Computed values

ωB97M-V without VV10//ωB97X-D3(BJ) run on gaseous Ir(OMe)3, name: trimethoxoiridium (remark: not checked against measurements) finished: electronic contribution to the mean static polarizability = 14.1 Å³
LAK on r2SCAN geometries run on low-density non-crystalline InGaZnO4 (mass density 5.53 g/cm³), O atom (bonded to 3 In and 1 Ga; 3.32 Å from the defect) at an O vacancy holding one H (charge +1; as H on metal; the missing O was bonded to 4 In; nearest metals In at 2.2 Å, In at 2.3 Å, In at 2.5 Å, In at 2.5 Å and Ga at 3.5 Å) (remark: such values missed their lab check; a learned potential made the glass) finished: C_Q(¹⁷O) = -1.67 MHz
one-shot HSE06 on r2SCAN+rVV10 orbitals and geometries run on t-ZrO2 (110) slab in vacuum (P42/nmc, 6 cation layers), indexed on a 3.6 × 3.6 × 5.2 Å cell, at +1.5% biaxial strain, bare, held to its symmetry (remark: not checked against measurements; keeps its phase only while its symmetry is held) finished: surface formation energy (mean of both faces, relative to the equally strained crystal) = 1.9 J m⁻², energy relative to the unstrained bulk monoclinic (P21/c) phase = 654.7 meV per cation
r2SCAN run on amorphous oxide with a metal composition of In:Ga:Zn = 1:3:6, In atom (with a share of the trapped electrons; neighbours O at 2.11, 2.24, 2.30 and 2.32 Å; nearest metal Zn at 2.89 Å; 1.76 Å from the defect) at an O vacancy (charge 0; the missing O was bonded to 1 In, 1 Ga and 1 Zn; nearest metals Ga at 1.7 Å, In at 1.8 Å, Zn at 2.5 Å, Zn at 3.3 Å and Zn at 3.5 Å) (remark: a learned potential made the glass) finished: change in s-orbital occupation in the atomic sphere relative to the same atom in the defect-free structure = 0.08
ωB97M-V/SMD//B3LYP-D4 run on the aqueous cleavage of the Ge-O bond of GeCl2(OH)-OGeH3 (a cluster model of GeO2) by acid hydrolysis with H3O⁺, 3 further explicit waters, etchant at 1 mol/L, associative path (remark: this method missed its lab check) finished: electronic energy of the pre-reaction complex with respect to the separated reactants = -37.8 kJ mol⁻¹, electronic energy ΔE of the first TS (formation of the germanium-oxygen bond) with the isolated reactants as zero = -21.5 kJ mol⁻¹, electronic energy of INT1 (adduct) relative to the isolated reactants = -27.0 kJ mol⁻¹, relative electronic energy of TS2 (H transfer, separated reactants as zero) = -20.0 kJ mol⁻¹, electronic energy of the adduct intermediate IM2 with respect to the separated reactants = -20.9 kJ mol⁻¹, electronic energy of TS3 (H transfer) relative to the separated reactants = -17.7 kJ mol⁻¹
r2SCAN+rVV10 run on silanol-terminated SiO2(101) in the α-cristobalite structure, αOH = 4.9 OH/nm² (single silanols only), reaction O-AlMe(OiPr)* → O-AlHMe* + Me2C=O (β-hydride elimination; following O-H* + AlMe2(OiPr) → O-AlMe(OiPr)* + CH4; the grafted Al is bonded to one O and one OH of the surface), 1.63 nm² cell (remark: not checked against measurements) finished: reaction energy including product desorption = 2.73 eV, reaction energy to separated products at the most favorable site found = 2.59 eV, energy change of reaction up to the adsorbed products = 1.87 eV, energy of desorption of the gaseous product = 0.86 eV
r2SCAN run on polar orthorhombic HfO2 (space group Pca2_1) with 3.12% of the cations replaced by In and 3.12% by Nb, stress-free, one quasi-random Hf30InNbO64 cell (remark: not checked against measurements) finished: K_VRH = 215 GPa, G_VRH = 115 GPa
r2SCAN-D4//PBE0-D3(BJ) run on the gas-phase reaction Zr(OH) → Zr + OH (remark: not checked against measurements; spin-orbit coupling is treated only roughly; a ground state's spin is unsure) finished: bond dissociation energy at 298 K (as an enthalpy) = 502.5 kJ mol⁻¹
rev-vdW-DF2 run on *IrF2 → *IrF + *F over Ir(111) finished: Ir-F bond length in the transition state (breaking bond) = 2.04 Å, ν‡ (magnitude of the imaginary frequency, fixed slab) = 88 cm⁻¹, total net Bader charge of the adsorbed species in the TS geometry = -0.35 e, ZPE difference between transition state and initial state = -0.01 eV
PBE0-D3(BJ) run on gas-phase reaction Ta(NtBu)(OiPr)3 → Ta(NtBu)H(OiPr)2 + Me2CO finished: absolute value of the TS imaginary frequency = 198 cm⁻¹, breaking C-H bond length in the transition state = 1.875 Å, breaking Ta-O bond length in the transition state = 2.275 Å, d(Ta-H) of the forming bond in the transition state = 1.835 Å
B2GP-PLYP-D3(BJ)//ωB97X-D3(BJ) run on the gas-phase dissociation SiMe(OEt) → Si(OEt) + CH3 (remark: not checked against measurements) finished: bond dissociation energy (BDE) at 0 K = 3.05 eV
r2SCAN+rVV10 run on Ti-substituted Pbca HfO2 (antipolar orthorhombic), Ti/(all cations) = 18.8%, stress-free, one quasi-random Hf26Ti6O64 cell (remark: not checked against measurements) finished: shortest edge length of the pseudo-cubic unit cell = 4.934 Å, intermediate pseudocubic lattice parameter = 5.003 Å, long-axis lattice parameter of the pseudocubic cell = 5.171 Å
r2SCAN+rVV10 run on Pca2₁ HfO2 with 6.25% Y on cation sites and 3.12% F on anion sites, stress-free, one quasi-random Hf30Y2O62F2 cell, single domain, axis 1 the long one and 3 along the polarization as counted from fluorite (remark: not checked against measurements) finished: elastic stiffness constant C44 = 95 GPa, elastic stiffness constant C55 = 94 GPa, elastic stiffness constant C66 = 133 GPa
r2SCAN ΔSCF run on monoclinic ZrO2(010) sandwiched between TiN(001) electrodes, Zr atom (bonded to 7 O at 2.01 to 2.79 Å and 1 N at 2.64 Å; 2.7 Å into the monoclinic ZrO2(010) from the electrode's outer plane) in a stack (remark: atoms' shifts narrowly missed their lab check; one small model of the interface; the stack has a lower, rebuilt form; the stack's own moments are left out; a final state screened by an electron from the metal, up to 1 eV under the poorly screened one; the oxide's binding energies are probably too high) finished: Zr 3d BE shift vs. ZrF4(g) (solid from EF, gas from E_vac) = -8.59 eV
ωB97M-V//ωB97X-D3(BJ) run on gaseous CH2=CMeCOOMe, name: methyl methacrylate (remark: the ion is at best metastable) finished: weight of C-centered 2p orbitals in the relaxed anion's excess-electron orbital = 74 %, weight of O-centered 2p orbitals in the relaxed anion's excess-electron orbital = 18 %, excess-electron orbital weight outside the occupied free-atom shells (relaxed anion) = 7 %, root-mean-square orbital radius r_rms of the excess electron (relaxed anion) = 2.1 Å
HSE06 ΔSCF on r2SCAN+rVV10 geometries run on pristine α-Al2O3(0001), Si atom (bonded to 3 H and N) of intact adsorbed SiH3(NiPr2), coverage 0.73 per nm² (remark: not checked against measurements; at best metastable, as a reacted form is lower) finished: shift in Si 2p3/2 binding energy from that of Si bonded to 3 H and N in SiH3(NiPr2) vapor = -0.01 eV
r2SCAN run on WSi2 [I4/mmm], C11b structure, in compression along [110], other stresses relaxed finished: (V − V0)/V0 at 12% strain in compression = -7.5 %, (V − V0)/V0 at 14% strain in compression = -8.1 %
ωB97M-V//ωB97X-D3(BJ) run on the gas-phase dissociative ionization e⁻ + CHF2Br → CF2Br + H⁺ + 2 e⁻ finished: thermochemical reaction threshold ΔE(0 K) = 17.72 eV
r2SCAN-D4//ωB97X-D3(BJ) run on gas-phase ligand exchange Ni(CH2CHCH2)Cp + Zn(C2H5)2 → Ni(C2H5)Cp + Zn(CH2CHCH2)(C2H5) (remark: not checked against measurements) finished: ΔrH(298 K) = 108.8 kJ mol⁻¹
transition-state theory on r2SCAN+rVV10 run on bare Mo(110) surface, reaction MoO2Cl2 → MoO2Cl* + Cl* at a full inhibitor layer of chlorotrimethylsilane (bound by SiMe3Cl → SiC3H9* + Cl*; 2.0 per nm²), less one molecule per cell,, 1.54 nm² cell, gas at 10 Pa (remark: not checked against measurements; an upper limit; with estimated vibrations) finished: log10 of the net turnover frequency in s⁻¹ at 250 °C, neglecting competing reactions = 4.2, log10 of the net turnover frequency in s⁻¹ at 400 °C, neglecting competing reactions = 4.2, log10 of the net turnover frequency in s⁻¹ at 550 °C, neglecting competing reactions = 4.1
HSE06 run on monoclinic hafnium oxide, complex formed by an oxygen-site vacancy and aluminum on the hafnium site, charge 0, spin 1/2, on the O site with 3 Hf at a mean 2.08 Å, about C1 symmetry, nucleus: Hf with 7 O at 2.05 to 2.25 Å, 3.38 Å from the atom with the most spin (remark: hardly checked against measurements for such a metal; the orbital term is left out, and may be large; the isotropic part lacks core polarization) finished: isotropic hyperfine coupling constant of ¹⁷⁷Hf = 20.6 MHz, dipolar ¹⁷⁷Hf hyperfine coupling constant T (A∥ = a_iso + 2T) = 0.44 MHz
binary-encounter-Bethe (BEB) theory on Hartree-Fock orbitals with an ωB97M-V threshold run on gaseous PdO(OH), name: hydroxooxopalladium (remark: not checked against measurements; its ionization threshold is unsure; Hartree-Fock's electronic state may differ from DFT's) finished: σ_ion (total, electron impact, 12 eV) = 0.0963 Å², σ_ion (total, electron impact, 15 eV) = 0.564 Å², σ_ion (total, electron impact, 20 eV) = 1.94 Å², σ_ion (total, electron impact, 30 eV) = 4.25 Å², σ_ion (total, electron impact, 50 eV) = 6.48 Å², σ_ion (total, electron impact, 70 eV) = 7.27 Å²
rev-vdW-DF2 run on elementary step *AlBr + *H → *Al + *HBr over W(110) (remark: this method puts whole depositions too far uphill) finished: ΔrE for separately adsorbed species = 2.15 eV
r2SCAN ΔSCF on r2SCAN+rVV10 geometries run on β-Si3N4(0001) with 6.0 NH2 and 6.0 NH per nm², C atom (bonded to 3 H and O; one of 4 alike) of intact adsorbed Hf(OMe)4, coverage 0.67 per nm² (remark: its lab check passed, but had no case like this) finished: binding energy Eb of the carbon 1s level with respect to the vacuum level of the surface without adsorbates (calibrated to one measured line) = 290.42 eV
r2SCAN run on F on O's site in amorphous In-Zn oxide (In:Zn = 1:2), charge +1, as a fluoride ion, with F bonded to Zn at 1.96 Å, Zn at 2.08 Å, Zn at 2.13 Å (remark: a learned potential made the glass) finished: wavenumber of the highest harmonic normal mode of the defect in a frozen host = 377 cm⁻¹, Bader charge on that F atom = -0.79 e
HSE06 run on diamond cubic silicon, substitutional bismuth, net spin 0 μB at charge +1 and 1 μB at charge 0 (remark: depends on the cell's size; such barriers missed their lab check, and real ones can be far lower) finished: classical barrier for electron capture at charge state +1 (configuration-coordinate diagram) = 0.01 eV, non-radiative electron-capture barrier by Marcus theory, starting from charge state +1 = 0.01 eV
B3LYP-D4/C-PCM run on intermediate in the aqueous cleavage of the Si-N bond of SiH2(NH2)-NHSiH3 (a cluster model of hydrogen-rich nitride or polysilazane) by OH⁻, 3 further explicit waters, etchant at 1 mol/L, associative path; at this point: adduct finished: Si-N bond distance (bond to the leaving group) = 1.757 Å, new Si–O bond length = 1.849 Å, angle subtended at the central atom by the added group and the leaving group = 88 degrees
rev-vdW-DF2//r2SCAN+rVV10 run on a-GaF3, reaction GaCl* + 2 F* → Ga vacancy + GaF2Cl(g) at a top Ga atom (originally bonded to 5 F), 1.39 nm² cell (remark: not checked against measurements; one site of one small amorphous model) finished: etch product desorption energy = 2.43 eV
r2SCAN run on the Σ17 (223)[1-10] symmetric tilt grain boundary in fcc Ag (remark: not checked against measurements; a lower structure may exist) finished: separation work = 1.60 J m⁻²
HSE06 on r2SCAN geometries run on SiGe (F-43m) with Al replacing 3.12% of the Ge atoms (7.3×10²⁰ cm⁻³), ordered alloy, periodic array of neutral dopants, at the undoped r2SCAN lattice, no spin-orbit coupling (remark: not checked against measurements) finished: Fermi level position below the valence band maximum of the undoped host at the same hole concentration with a jellium background = 0.295 eV
r2SCAN run on amorphous oxide with a metal composition of In:Ga:Zn = 2:1:1, In atom (with a share of the trapped electrons; neighbours O at 2.15, 2.20 and 2.36 Å; nearest metal Ga at 2.71 Å; 1.49 Å from the defect) at an O vacancy (charge 0; the missing O was bonded to 1 In and 2 Ga; nearest metals In at 1.5 Å, Ga at 1.7 Å, Ga at 2.8 Å, Zn at 3.2 Å and Zn at 3.3 Å) (remark: not checked against measurements; a learned potential made the glass; with the core hole its sign may differ) finished: initial-state In 1s core-level shift (CLS) from the mean In binding energy in the defect-free film = 0.47 eV, initial-state In 1s core-level shift (CLS) from the same atom's binding energy in the pristine structure = 0.18 eV
HSE06 (relaxed in HSE06) run on amorphous indium gallium zinc oxide (In:Ga:Zn = 1:1:4 in atomic ratio) with interstitial hydrogen, 156-atom sample no. 6, Fermi level at the conduction band minimum, against ½H2 (remark: a learned potential made the glass; the activation energy is too high, to judge by measurements) finished: formation plus migration energy for long-range diffusion, from the lowest-energy site, charge state +1 = 0.29 eV